Computed values

Si<sub>4</sub>Ta<sub>2</sub>Ti<sub>3</sub> in No. 14 by DFT (PBEsol) -> computed band-gap energy 0.0 eV
BiBr<sub>6</sub>CdRb in No. 149, lattice fixed to that of CsCdBiBr<sub>6</sub> by TM -> computed band-gap energy 3.7 eV